Task: estimate the r²SCANh result for ordered Ba0.5Sr0.5WON2 (No. 7).
Answer: average volume per atom 13.7 Å^3/atom

Task: estimate the DFT (r2SCAN) result for KAl3SnBiSb3 (P3m1).
Answer: average volume per atom 32.7 Å^3/atom

Task: estimate the DFT (r2SCAN) result for Zr3GeB4 (P-6m2).
Answer: average volume per atom 12.6 Å^3/atom

Task: estimate the hybrid DFT (HSE06) result for Ga2HfIr3Li3SiTa2 (No. 44).
Answer: average volume per atom 14.3 Å^3/atom